Calculated properties

monoclinic La₄N₂Se₃ (C2/c) by PET-OMAD-S (machine-learned potential) → formation enthalpy -1.7 eV per atom
orthorhombic SrYZn₄ (Immm) by rev-vdW-DF2 → formation enthalpy -0.3 eV per atom
rhombohedral CdZn₃O₄ (R3m) by DFT-LDA (remark: doubtful: it includes the strain energy of another functional's geometry) → formation enthalpy -1.5 eV per atom
cubic Li₄AuCl₃ (Pm3̄m) by HSE06 hybrid DFT → formation enthalpy -1.4 eV per atom
TiCoSi (P63mc) by DFT (PBEsol) → formation enthalpy -0.8 eV per atom
tetragonal In₂ScTi₅Ag₄ (I4/mmm) by DFT (PBEsol) → formation enthalpy -0.1 eV per atom
Ca4SOF4 (C2/m) by r2SCAN meta-GGA → formation enthalpy -3.6 eV per atom
Pb2HgSSe2 (Imm2) by DFT-LDA → formation enthalpy -0.4 eV per atom
tetragonal CuGa₃As₂Se₂ (P4̄m2) by PBEsol+D3(BJ) → formation enthalpy -0.3 eV per atom
TaV3Ga2C2 (P3m1) by WC (remark: doubtful: it includes the strain energy of another functional's geometry) → formation enthalpy -0.6 eV per atom
tetragonal ZrGaIn₂ (I4/mmm) by r2SCAN meta-GGA → formation enthalpy -0.4 eV per atom
monoclinic Zr₃Ir₆FeCo₂ (C2/m) by r2SCAN meta-GGA (remark: not the ground state; doubtful: it relaxed to a cell whose proportions differ from the given one's by over 8%) → formation enthalpy -0.6 eV per atom
PbGe4SiN8 (R3m) by DFT (PBEsol) (remark: doubtful: two programs disagree under PBEsol) → formation enthalpy 0.1 eV per atom
trigonal HfTa₂W₃ (P3̄m1) by r2SCAN meta-GGA → formation enthalpy 0.1 eV per atom
rhombohedral Zn₂SnGeO₆ (R3) by r2SCAN meta-GGA → formation enthalpy -1.7 eV per atom
tetragonal CaMgSe₂ (P4/mmm) by AM05 → formation enthalpy -1.6 eV per atom
triclinic NbTe₂IBr (P1̄) by rev-vdW-DF2 → formation enthalpy -0.7 eV per atom
HfNi5 (Cmmm) by DFT-LDA (remark: doubtful: it includes the strain energy of another functional's geometry) → formation enthalpy -0.3 eV per atom
hexagonal Ba₂LiAuAs₂ (P6̄m2) by SevenNet-0 (machine-learned potential) → formation enthalpy -1.0 eV per atom
orthorhombic CaInGa₂ (Cmcm) by DFT (PBEsol) → formation enthalpy -0.4 eV per atom
monoclinic YSc₃Al₄Sn₄ (Cm) by r2SCAN+rVV10 (remark: doubtful: it includes the strain energy of another functional's geometry) → formation enthalpy -0.5 eV per atom
Ba2TaS2Se2 (I4/mmm) by DFT-LDA → formation enthalpy -1.7 eV per atom
orthorhombic Al₄GaN₃O₃ (Pmm2) by DFT-LDA → formation enthalpy -2.2 eV per atom
orthorhombic Mo₂CSi (Pmm2) by DFT-LDA → formation enthalpy -0.1 eV per atom